{"formula": "ordered Ga₀.₅Al₀.₅As", "sg": "No. 156", "xc": "PBEsol", "lattice constant a [Å]": 4.000, "c [Å]": 6.584, "calculated density [g cm⁻³]": 4.488, "average distance from each atom to its closest neighbor [Å]": 2.453}
{"formula": "bracewellite (HCrO₂)", "xc": "LDA", "net spin moment [μB per atom]": 0.00}
{"formula": "ordered Cd₀.₂₅Zn₀.₇₅O", "case": "2D sheet", "xc": "PBE", "remark": "doubtful", "conduction band minimum below the vacuum level [eV]": 4.24}
{"formula": "Ni9Cd3O16", "sg": "C2", "xc": "PBE+U", "lattice constant a [Å]": 8.252, "unit-cell edge length b [Å]": 8.129, "c [Å]": 9.308, "conventional unit-cell parameter β [degrees]": 90.40}
{"formula": "PtCo₂Fe₃", "sg": "No. 74", "case": "(001) plane strained biaxially by +1%", "xc": "PBE", "net spin moment [μB per atom]": 2.03}
{"formula": "IrSrPb₂O₆", "sg": "No. 225", "xc": "LDA", "electronic density of states near the Fermi level (within about 0.2 eV) [states/eV per atom]": 0.542}
{"formula": "InYN₂", "sg": "No. 123", "xc": "LDA", "volume per atom [Å3/atom]": 13.3}
{"formula": "AlGaIn₂P₄", "sg": "No. 8", "case": "(001) plane strained biaxially by -1%", "xc": "r2SCAN", "volume per atom [Å3/atom]": 22.6}
{"formula": "ReWS3Se", "sg": "P3m1", "xc": "PBE+D3(BJ)", "net spin moment [μB per atom]": 0.09}
{"formula": "indium bismuthide", "sg": "No. 216", "xc": "r2SCAN", "remark": "doubtful: it includes the strain energy of another functional's geometry", "relative total energy (P4/nmm phase taken as zero) [meV/atom]": -97.56}
{"formula": "Sc2Cl3Br3", "sg": "R3", "xc": "SevenNet-0+D3(BJ) (machine-learned potential)", "lowest Γ-point phonon frequency excluding acoustic modes (imaginary reported as negative) [cm⁻¹]": 57.89}
{"formula": "ordered In₀.₅Ga₀.₅Te", "sg": "No. 23", "xc": "PBE", "lattice constant a [Å]": 6.985, "unit-cell edge length b [Å]": 8.372, "c [Å]": 8.459, "calculated density [g cm⁻³]": 5.904, "average distance from each atom to its closest neighbor [Å]": 2.906, "shortest Ga–X distance (X in the first shell) [Å]": 2.690}
{"formula": "Sn₃S₂Se", "sg": "No. 71", "case": "lattice parameters set to Pb₃S₂Se values", "xc": "PBEsol", "remark": "doubtful: the gap is so narrow that the bands may be crossed or inverted", "computed E_gap [eV]": 0.02}
{"formula": "Ni₉Pt₂Fe", "sg": "No. 123", "case": "[001] axis strained uniaxially by -1%", "xc": "EAM (force field)", "volume per atom [Å3/atom]": 11.3}
{"formula": "PbCu₂O₂", "sg": "No. 15", "case": "(001) plane strained biaxially by -1.5%", "xc": "PBE", "average electron effective mass [m0]": 0.42}
{"formula": "ordered Hf₀.₅Zr₀.₅N", "sg": "No. 10", "xc": "SevenNet-l3i5 (machine-learned potential)", "total energy with respect to the C2/m-ordered phase [meV/atom]": 9.377}
{"formula": "WNbS₂Te₂", "sg": "No. 187", "case": "under +1.5% shear between [112̄0] and [0001]", "xc": "r²SCAN+rVV10", "average distance from each atom to its closest neighbor [Å]": 2.616, "shortest S–X distance (X in the first shell) [Å]": 2.447, "d_max from S to its first coordination shell [Å]": 2.449}
{"formula": "HfTi₃CAs₃", "sg": "No. 160", "xc": "PET-MAD-S 1.6 (machine-learned potential)", "enthalpy of formation [eV/atom]": -0.91}
{"formula": "PbSi₃C₂Ge₂", "sg": "No. 156", "case": "under 6 GPa pressure", "xc": "LDA", "volume per atom [Å3/atom]": 14.8}
{"formula": "ordered W₀.₅Mo₀.₅O₃", "sg": "No. 25", "case": "under +1.12% shear between [010] and [100]", "xc": "HSE06@PBE", "computed E_gap [eV]": 1.83}
{"formula": "Mn₃AgCs₂F₁₂", "sg": "No. 166", "xc": "r2SCAN", "maximum local spin moment [Bohr magnetons]": 3.790}
{"formula": "Pb₃SeO₆", "sg": "No. 63", "xc": "r²SCAN+rVV10", "volume per atom [Å3/atom]": 18.7}
{"formula": "IrCuAl", "sg": "Fmmm", "case": "on the lattice of CoCuAl", "xc": "PBE", "computed E_gap [eV]": 0.00}
{"formula": "MnCrS₂", "sg": "No. 44", "xc": "LDA", "remark": "doubtful: it includes the strain energy of another functional's geometry", "enthalpy of formation [eV/atom]": -0.36}
{"formula": "SnPb2SiGe4", "sg": "Amm2", "case": "+0.75% biaxial strain in the (010) plane", "xc": "SevenNet-l3i5 (machine-learned potential)", "strain energy E_s [meV/atom]": 0.721, "⟨σ_∥⟩ (tension positive) [GPa]": 0.529}
{"formula": "titanium orthosilicate", "sg": "No. 166", "xc": "MACE-MPA-0 (machine-learned potential)", "bulk elastic modulus [GPa]": 110}
{"formula": "Fe4Pt", "sg": "R-3m", "xc": "r2SCAN", "remark": "doubtful: it includes the strain energy of another functional's geometry", "enthalpy of formation [eV/atom]": -0.17}
{"formula": "Ti₂PbSrO₆", "sg": "No. 121", "xc": "PBEsol", "volume per atom [Å3/atom]": 11.9}
{"formula": "GaTlZnO₄", "sg": "No. 160", "case": "[112̄0] axis strained uniaxially by +1%", "xc": "PET-OMAD-S (machine-learned potential)", "strain energy E_s [meV/atom]": 0.446, "uniaxial stress σ (positive in tension) [GPa]": 1.174}
{"formula": "NiDySb", "sg": "No. 216", "xc": "MACE-MPA-0 (machine-learned potential)", "remark": "without LO-TO splitting", "highest optical phonon frequency at Γ [cm⁻¹]": 167}
{"formula": "CdGe₂SiTe₅", "sg": "No. 156", "case": "(0001) plane strained biaxially by -1.6%", "xc": "PBE", "electronic density of states near the Fermi level (within about 0.2 eV) [states/eV per atom]": 0.552}
{"formula": "Heusler InCo₂Fe", "case": "under 3 GPa pressure", "xc": "r2SCAN", "remark": "doubtful", "electronic density of states near the Fermi level (within about 0.2 eV) [states/eV per atom]": 0.483, "spin polarisation near the Fermi level [%]": -30.93}